Ni₄O₅Zn (C2/m) by r2SCAN+U → stiffness coefficient c46 -7.1 GPa
Au₂CaSn₃ (C2/m) by r²SCAN → Au 5d electron count per atom (filled states) 9.6, occupied Au 5d band centre relative to E_F -5.12 eV, Sn 5s electron count per atom (filled states) 1.7, occupied Sn 5s band centre relative to E_F -7.15 eV, Sn 5p electron count per atom (filled states) 2.8, occupied Sn 5p band centre relative to E_F -3.20 eV
EuGa₂O₇Sb₂ (R32) by r²SCAN → E_hull 77 meV per atom, crystal binding energy relative to isolated atoms 4.73 eV/atom, crystal density 5.38 g/cm³, formation energy with SOC -1.985 eV/atom
Al₆MgPd₃ (P2₁/m) by r²SCAN → density of states at the Fermi level 0.27 per eV per atom
BeHg₃Se₄ (I4̄2m) by r2SCAN+rVV10 → Hg 5d electron count per atom (filled states) 10, mercury 5d band centre (filled states only, valence band top at zero) -6.59 eV, Se 4p electron count per atom (filled states) 4.8, selenium 4p band centre (filled states only, valence band top at zero) -2.61 eV
Ag₂BaS₄V (I222) by r²SCAN → saturation magnetisation μ_0M_s 0.062 T, spin polarization ratio at the Fermi level 93 %
Ga₂PdZr (Pnma) by r²SCAN → average Bader charge of Zr 1.53 e, average Bader charge of Pd -0.93 e, average Bader charge of Ga -0.30 e
C₁₄H₁₄B₂N₂NiO₈S₄ (P1̄) by r2SCAN+rVV10 → m_e* 15.00 m₀